| crystal | space group | method | total magnetic moment per atom [μB/atom] |
|---|---|---|---|
| V3Mn15Fe3Si7 | R3 | r2SCAN meta-GGA | 0.14 |
| Ca2La2TeSe3 | R-3m | r2SCAN+rVV10 | 0.00 |
| cubic BaZrO3 | Pm-3m | r2SCAN+rVV10 | 0.00 |
| Ti4Si2N7 | R-3m | r2SCAN meta-GGA | 0.00 |
| RbAgCuTaTe$_{4}$ | No. 40 | r2SCAN meta-GGA | 0.00 |
| Na$_{2}$InAlSn$_{4}$ | No. 4 | r2SCAN+rVV10 | 0.00 |
| K$_{2}$Ba$_{2}$FeNb$_{3}$O$_{12}$ | No. 160 | r2SCAN+U | 0.00 |
| MgTa9MoGa | P3c1 | r2SCAN meta-GGA | 0.00 |
| Cs4BiSb3 | P21 | r2SCAN meta-GGA | 0.00 |
| Ni$_{3}$CuAl$_{5}$ | No. 160 | r2SCAN meta-GGA | 0.00 |
| Ti(SeO$_{3}$)$_{2}$ | No. 205 | r2SCAN+rVV10 | 0.00 |
| WMn$_{3}$B$_{4}$ | No. 6 | r2SCAN meta-GGA | 0.90 |
| germanium monoselenide | No. 166 | r2SCAN+rVV10 | 0.00 |
| In$_{4}$C$_{6}$Te$_{5}$ | No. 164 | r2SCAN+rVV10 | 0.00 |
| Ba$_{13}$Sn$_{5}$Te$_{12}$ | No. 164 | GGA-PBEsol | 0.00 |
| Li3Sc2Ni2Zn3Sb5 | Imm2 | r2SCAN meta-GGA | 0.00 |